Calculated properties

CuGaGe2As4 in No. 31 by DFT-r2SCAN => E_form -0.15 eV per atom